Calculated properties

UOS(100) surface (space group P4/nmm), 9.4 Å thick film by MACE-MPA-0 (machine-learned potential) → surface energy 0.89 J/m2
CsAuH3 (space group I4/mmm), Ba_Cs defect, on 1 of 6 sublattice sites by HSE06 → calculated widest gap near the Fermi level 2.620 eV, calculated gap between filled and empty levels 0.000 eV